Computed values

Si2GeN4 [P21/m] / DFT-PBEsol / mean distance from Si to its 4 nearest neighbours 1.744 Å